Calculations on SnHgCu2SeS2Te (space group Cm) with BEEF-vdW yield an E$_f$ of -0.22 eV per atom.
With PET-OMat-S (machine-learned potential), we obtain for AlTe$_3$ (space group Cmcm) (remark: doubtful: it includes the strain energy of another functional's geometry) an E$_f$ of -0.03 eV per atom.
With r2SCAN, we obtain for Ir$_3$AgCu$_2$ (space group P3m1) an E$_f$ of 0.16 eV per atom.
Calculations on Pb2SiGe2 (space group Cm) with r2SCAN yield an E$_f$ of 0.24 eV per atom.
Calculations on NaSnF2Cl (space group P21/m) with LDA (remark: doubtful: it includes the strain energy of another functional's geometry) yield an E$_f$ of -2.32 eV per atom.
With r2SCAN-L, we obtain for Ag$_5$Sn$_2$ (space group P$\bar{1}$) (remark: doubtful: it includes the strain energy of another functional's geometry) an E$_f$ of 0.07 eV per atom.
Calculations on ScRuIn$_5$ (space group P4/mmm) with PBEsol yield an E$_f$ of -0.25 eV per atom.
Calculations on YTiTa$_2$O$_8$ (space group I$\bar{4}$) with MACE-MPA-0 (machine-learned potential) yield an E$_f$ of -3.14 eV per atom.
With PBEsol, we obtain for CdSnBr$_6$ (space group P3) an E$_f$ of -0.79 eV per atom.
Calculations on In$_3$Al$_2$P$_2$Sb$_3$ (space group R3m) with PBEsol yield an E$_f$ of -0.13 eV per atom.
With WC, we obtain for Rb$_2$AgAuH$_6$ (space group I4/mmm) an E$_f$ of -0.23 eV per atom.
With PET-OMat-S (machine-learned potential), we obtain for Hf$_3$Si$_3$N$_8$ (space group R3) an E$_f$ of -1.21 eV per atom.